1. Rb3Au2I in Immm: HSE unit-cell parameter a 5.122 angstrom, length of lattice vector b 7.274 angstrom, lattice constant c 15.40 angstrom, mass per unit volume 4.499 g cm⁻³, avg. NN distance rNN 3.591 angstrom, mean Rb–neighbor distance (6 nearest neighbors) 3.630 angstrom
2. HfNF in R-3m: HSE unit-cell parameter a 3.621 angstrom, lattice constant c 18.33 angstrom, mass per unit volume 10.12 g cm⁻³, avg. NN distance rNN 2.217 angstrom